According to a mean-field microkinetic model on optB88-vdW//rev-vdW-DF2 (worse than guessing on published processes), thermal ALD of Mo3Si on Si-terminated Mo3Si(110) from MoCl5, then SiH3N(CH3)2 (doses: 10 Pa for 2 s then 100 Pa for 10 s, with 5 s purges) (remark: this model missed its lab check; some by-products' volatility is assumed; saturation is unsure, as dense layers rebuild the surface; no growth of Mo3Si, with solid C favoured; that may be false, as this functional puts deposition too far uphill; the amount may depend on the film's assumed reach; not yet steady; a gap in growth may be false, as a full layer can jam in the model) has a net Mo deposition per ALD cycle at 100 °C of 0.022 atoms/nm² and a net Si deposition per ALD cycle at 100 °C of 0.044 atoms/nm². At the RPBE//rev-vdW-DF2 level, SiH2I* → SiH2* + I* on Si-terminated TiSi(210) (b < c < a) (remark: not checked against measurements) shows a reaction energy for separately adsorbed reactants and products of 0.00 eV. According to rev-vdW-DF2, a vacancy of S beside a vacancy of S across the layer in free-standing monolayer 1T-HfS2 (remark: a shallow level, mostly set by the cell's size; depends on the cell's size; such values missed their lab check) has a trap level Et − Ev (2+/1+) of 0.65 eV, a trap depth Ec − Et (2+/1+) of 0.57 eV, a Fermi-level position of the +2/+1 charge-state transition, with the vacuum level as zero of -5.87 eV, a trap level Et − Ev (1+/0) of 1.00 eV, a donor ionization energy (1+/0) of 0.22 eV and a Fermi-level position of the +1/0 charge-state transition, with the vacuum level as zero of -5.51 eV. According to HSE06 (relaxed in HSE06), missing oxygen atom in an amorphous InGaZnO4 network quenched at 270 K/ps (N = 168 atoms, sample 5) (remark: a learned potential made the glass; not checked against measurements; corrected for the glass's own relaxation; a lower path may be missing) has a macroscopic migration barrier, highest saddle on the easiest long-range path minus deepest-site energy, q = +2 of 0.97 eV. At the r2SCAN meta-GGA level, V_C-mediated O_C diffusion in rock-salt titanium carbide (path: the lowest for long-range travel) (remark: a rival form or path lies close; not checked against measurements) shows a lowest principal component of the activation elastic dipole tensor, transition state minus the orientation average of the ground state (positive if the crystal expands) of -4.6 eV, a ΔP2 (ΔP1 ≤ ΔP2 ≤ ΔP3), principal values of the saddle-point elastic dipole minus the orientation-averaged ground-state dipole, positive = expansive of 5.4 eV and a ΔP_max, largest principal elastic dipole of the transition state after subtracting the orientation-averaged ground-state dipole (positive for dilatation of the crystal) of 24.4 eV. According to LAK on r2SCAN geometries, an O atom (bonded to 1 Ga and 3 Zn; 3.16 Å from the defect) at an O vacancy holding one H (charge +1; as H on metal; the missing O was bonded to 1 Ga and 3 Zn; nearest metals Zn at 1.8 Å, Zn at 1.9 Å, Zn at 2.3 Å, Ga at 2.8 Å and Zn at 3.3 Å) in a-InGaZnO (In:Ga:Zn = 1:3:6) (remark: such values missed their lab check; a learned potential made the glass) has a ¹⁷O QCC (C_Q) of 3.29 MHz. At the rev-vdW-DF2 level, the SiF3 adsorbate on Mo(111) shows a nearest-neighbour F_ads–Mo_surf distance of 2.33 angstrom, a nearest-neighbour Si_ads–Mo_surf distance of 2.48 angstrom and a d(F–Si) in the adsorbate of 1.70 angstrom. According to r2SCAN-D4//ωB97X-D3(BJ), the gas-phase EI fragmentation WH2F3 + e⁻ → [WHF3]⁺ + H + 2e⁻ (remark: not checked against measurements) has an Eth (thermochemical, 0 K) of 10.72 eV. At the r2SCAN+rVV10 level, HCOOH on the monoclinic HfO2(-111) facet, hydroxylated with 2.3 terminal and 2.3 bridging OH per nm² and carrying 2.3 H2O per nm² (non-dissociative adsorption, θ = 0.76 nm⁻²) (remark: at best metastable, as a reacted form is lower in r2SCAN+rVV10) shows a surface distortion energy of 0.59 eV, a deformation energy of the adsorbate of 0.52 eV, an interaction energy between the distorted adsorbate and distorted surface of -2.43 eV, a ΔEc,nl on adsorption (nonlocal dispersion term) of -0.26 eV, a ZPE change on adsorption of 0.00 eV and a highest harmonic vibrational frequency of the adsorbate of 3060 cm-1. At the r2SCAN meta-GGA level, C substituting for Si at the coincidence interface of C54 TiSi2(001) with Si-terminated 3C-SiC(111) (substituting for Si 0.7 Å from the interface plane, one solute atom per 0.59 nm², matched at 3:7 surface cells, rotated by 10.7°, SiC strained by 1.6% and 1%, with a the shortest axis and c the longest) (remark: not checked against measurements; an idealized interface, with no sites tried inside the SiC; the solute relaxes over 1 Å off that site) shows an energy change on moving the solute from a substitutional site in bulk TiSi2 to the segregation site of -1.48 eV. According to rev-vdW-DF2//r2SCAN+rVV10, the etch step *TiCl3 + HCl(g) → *TiCl3-Cl + H (on 1 O) (HCl splitting its H-Cl bond; once the site has reacted with 3 HCl) on bare anatase TiO2(101) (1.16 nm² cell) (remark: not checked against measurements; a higher saddle may lie on the way; a lower path may exist; the saddle covers only a later part of the step; the saddle may be that of another motion) has an E(TS) − E(adsorbed state) of 0.40 eV and a transition state energy with respect to the separated reactants of -0.16 eV. At the r2SCAN+rVV10 level, wurtzite Al0.83Sc0.17N with 8.33% Lu on the cation sublattice (zero external stress, random alloy modelled by one Al36Sc8Lu4N48 SQS) shows an effective coordination number around Al of 4.0, a mean bond distance of Al to its bonded neighbours of 1.906 angstrom, an effective coordination number around Lu of 4.0, a mean bond distance of Lu to its bonded neighbours of 2.141 angstrom, an effective coordination number around Sc of 4.0 and a mean bond distance of Sc to its bonded neighbours of 2.074 angstrom.